Pt2S5 in Pmmm, no. 47 | r2SCAN+rVV10 | average volume per atom: 19.5 Å³ per atom